We ran GGA-PBEsol on Hf5VNb2Co4 (space group I4/mmm) (remark: doubtful: the cell and its end members may not have kept one structure) and found that its E_mix (ref. V3NbCo2 and Hf3NbCo2, both P4/mmm) is 66.66 meV/atom.